crystal	space group	functional	V/N [Å³ per atom]
BeZn4SeTe4	Imm2	PET-OMat-S+D3(BJ) (machine-learned potential)	25.7
Y2CuZnAs2O2	No. 115	r2SCAN	16.8